Calculated properties

β-BeO was studied in r2SCAN meta-GGA, where its volumetric mass density equals 2.91 g/cm^3 and its decomposition energy (negative if stable) equals 15 meV per atom. As measured, it has a density of 2.69 g/cm³ (rutile, high-temperature form, above about 2050 C).